Simulation summary

At the DFT-PBEsol level, NaInO₂ (space group R3̄m) (-2.4% axial strain in the [11̄00] direction) shows an energy relative to the unstrained cell of 4.324 meV/atom and a uniaxial stress, positive in tension of -4.663 GPa.
According to HSEsol, Ag2CoSnS4 (space group I-4) (+0.5% biaxial strain in the (001) plane) has a largest spin moment on one atom of 2.508 μB.
According to DFT-HSE06, Fe₆PtPd (space group Cm) has a density of states within about 0.4 eV of the Fermi level of 0.346 states/eV per atom, a spin polarisation near the Fermi level of -54.30 % and a largest spin moment on one atom of 3.235 μB.
According to DFT-PBEsol, Ti₃Ir (space group Fm3̄m) (remark: not the ground state) has a computed band gap of 0.00 eV. As measured, Ti3Ir (A15, Pm-3n) has a band gap of 0 eV (a metal, no gap).